First-principles data

[r2SCAN+U] marokite-type manganomanganic oxide: √⟨u²⟩ per Cartesian component for Mn at 298 K = 0.074 Å, √⟨u²⟩ per Cartesian component for O at 298 K = 0.079 Å
[r2SCAN] barium silver sulfide BaAg2S2 (P-3m1): √⟨u²⟩ per Cartesian component for Ag at 298 K = 0.157 Å, √⟨u²⟩ per Cartesian component for Ba at 298 K = 0.103 Å, √⟨u²⟩ per Cartesian component for S at 298 K = 0.105 Å
[r2SCAN] hocartite (Ag2FeSnS4): √⟨u²⟩ per Cartesian component for Ag at 298 K = 0.177 Å, √⟨u²⟩ per Cartesian component for Fe at 298 K = 0.119 Å, √⟨u²⟩ per Cartesian component for Sn at 298 K = 0.110 Å, √⟨u²⟩ per Cartesian component for S at 298 K = 0.123 Å
[r2SCAN] yttrium bismuth oxide YBiO4 (C2/c): √⟨u²⟩ per Cartesian component for Y at 298 K = 0.067 Å, √⟨u²⟩ per Cartesian component for Bi at 298 K = 0.064 Å, √⟨u²⟩ per Cartesian component for O at 298 K = 0.084 Å
[r2SCAN+U] magnesium cobalt tin oxide MgCoSnO4 (Imma): √⟨u²⟩ per Cartesian component for Mg at 298 K = 0.073 Å, √⟨u²⟩ per Cartesian component for Co at 298 K = 0.071 Å, √⟨u²⟩ per Cartesian component for Sn at 298 K = 0.060 Å, √⟨u²⟩ per Cartesian component for O at 298 K = 0.074 Å
[r2SCAN] YAlGeO5 (Pbam): √⟨u²⟩ per Cartesian component for Y at 298 K = 0.058 Å, √⟨u²⟩ per Cartesian component for Al at 298 K = 0.057 Å, √⟨u²⟩ per Cartesian component for Ge at 298 K = 0.052 Å, √⟨u²⟩ per Cartesian component for O at 298 K = 0.068 Å
[r2SCAN] Al5C3N (P6_3/mmc): √⟨u²⟩ per Cartesian component for Al at 298 K = 0.065 Å, √⟨u²⟩ per Cartesian component for C at 298 K = 0.063 Å, √⟨u²⟩ per Cartesian component for N at 298 K = 0.059 Å
[r2SCAN+U] BaFe(SeO4)2 (P-1): √⟨u²⟩ per Cartesian component for Ba at 298 K = 0.109 Å, √⟨u²⟩ per Cartesian component for Fe at 298 K = 0.092 Å, √⟨u²⟩ per Cartesian component for Se at 298 K = 0.086 Å, √⟨u²⟩ per Cartesian component for O at 298 K = 0.114 Å